Calculations on the reaction AlCpCl* → AlCl* + (Cp)* on Al-terminated Al3Ti(110) with r²SCAN+rVV10//rev-vdW-DF2 (remark: this method puts whole depositions too far uphill) yield an energy change of the surface reaction, each species adsorbed on its own of 0.45 eV.

Calculations on the reaction Mo(PhEt)2 → C16H19Mo* + H* (by C-H scission; Mo(PhEt)2 = bis(ethylbenzene)molybdenum) at a full inhibitor layer of ethanol (bound by EtOH → C2H5O* + ½ H2; 6.7 per nm²) on clean W(110) surface (A = 1.48 nm² per cell) with rev-vdW-DF2//r²SCAN+rVV10 (remark: not checked against measurements) yield a reaction energy to the adsorbed products, relative to the separated reactants of 1.10 eV.

With RPBE//rev-vdW-DF2, we obtain for decomposition of adsorbed CH₂NH to adsorbed CH₂ and adsorbed NH on the Ru(101̄5) surface (remark: not checked against measurements) an energy change of the surface reaction, each species adsorbed on its own of -0.18 eV.

Calculations on the reaction H2* + Br* → HBr* + H* on Si-terminated TiSi(210) (axes b < c < a) with rev-vdW-DF2 (remark: not checked against measurements) yield an energy change of the surface reaction, each species adsorbed on its own of 1.16 eV.

Calculations on SiHF(a) → SiF(a) + H(a) on the Si-terminated (101̄2) face of TaSi₂ with RPBE//rev-vdW-DF2 (remark: not checked against measurements; the surface itself rearranges) yield an energy change of the surface reaction, each species adsorbed on its own of -0.20 eV.

Calculations on HCOOH* → CHOH* + O* on ethylbenzene-precovered Mo(110) (1.7 molecules/nm²) (1.75 nm² cell, PhEt: ethylbenzene) with optB88-vdW//rev-vdW-DF2 (remark: not checked against measurements; the search may have missed a lower arrangement of the layer) yield an energy change of the surface reaction, each species adsorbed on its own of -1.02 eV.

With optB88-vdW//r²SCAN+rVV10, we obtain for the reaction [C6H5S]* + HfCl4 → Cl* + [C6H5S]HfCl3 at a full inhibitor layer of benzenethiol (bound by PhSH + NH2* → C6H5S* + NH3; 3.4 per nm²), less one molecule per cell, on NH₂/NH-terminated amorphous Si₃N₄ (4.3 NH₂/nm², 4.3 NH/nm²) (A = 1.16 nm² per cell) (remark: not checked against measurements; its edge-sharing tetrahedra may be unusually reactive; one patch of a glass that a learned potential made; the slab has a lower form) a reaction energy to the adsorbed products, relative to the separated reactants of -0.91 eV and an E(separated products) − E(separated reactants) of 0.73 eV.

Calculations on the reaction C2H5O* → C2H4 + OH* at a full inhibitor layer of ethanol (bound by EtOH + OH* → C2H5O* + H2O; 3.4 per nm²) on amorphous MoO₃ with 4.1 OH/nm² (model of the native oxide on Mo) (A = 1.46 nm² per cell) with optB88-vdW//r²SCAN+rVV10 (remark: r2SCAN+rVV10 missed its lab check on layers' densities and losses; one patch of a glass that a learned potential made) yield a ΔE_rxn to the separated products of 1.07 eV.

Calculations on the elementary step CH₃CHCHC* → CH₂CHCHC* + H* at the Al/Ni-terminated (110) surface of NiAl with optB88-vdW//rev-vdW-DF2 (remark: not checked against measurements) yield an energy change of the surface reaction, each species adsorbed on its own of 0.37 eV.

With r²SCAN+rVV10//rev-vdW-DF2, we obtain for the reaction Ti(N(CH3)2)3(Cp)* + H* → Ti(N(CH3)2)2(Cp)* + HN(CH3)2* on Si-terminated C49-TiSi2(021) (axes a < c < b) (remark: this method puts whole depositions too far uphill) an energy change of the surface reaction, each species adsorbed on its own of -1.14 eV.

With RPBE//rev-vdW-DF2, we obtain for the loss of one H atom from adsorbed BHF to the Ir(211) surface, leaving BF* and H* (remark: not checked against measurements) an energy change of the surface reaction, each species adsorbed on its own of -1.43 eV.

With r²SCAN+rVV10//rev-vdW-DF2, we obtain for the elementary step SiH₂CH₂CHCH₂* → SiHCH₂CHCH₂* + H* at the Co/Si-terminated (100) surface of CoSi (remark: not checked against measurements; the slab's lower magnetic state isn't used) an energy change of the surface reaction, each species adsorbed on its own of 0.29 eV.

Calculations on CHOH(a) → COH(a) + H(a) on the Si-terminated (111) face of CoSi₂ with r²SCAN+rVV10//rev-vdW-DF2 (remark: not checked against measurements) yield an energy change of the surface reaction, each species adsorbed on its own of 0.23 eV.

With HSE06-D3(BJ)//r²SCAN+rVV10, we obtain for the reaction BH3(g) + H* → BH2* + H2(g) (exchange with a surface group; the two bonds swap partners) at a surface Ge atom next to Si on H-covered Si(001)-2×1 (2.36 nm² cell) (remark: not checked against measurements) an E(separated products) − E(separated reactants) of -0.15 eV.

With r²SCAN+rVV10//rev-vdW-DF2, we obtain for the reaction Al(CH3)3* → Al(CH3)2* + CH3* on Al-terminated θ-CuAl2(001) precovered with 15.7 Al per nm² (in-plane cell area 1.46 nm²) (remark: this method puts whole depositions too far uphill; the surface itself rearranges; an adsorbed state may be short-lived) an energy change of the surface reaction, each species adsorbed on its own of -0.26 eV.

With rev-vdW-DF2, we obtain for SiCl₂CH₂CHCH₂(a) → CH₂CHCH₂(a) + SiCl₂(a), NiSi(111), Ni/Si termination (remark: not checked against measurements) an energy change of the surface reaction, each species adsorbed on its own of -0.42 eV.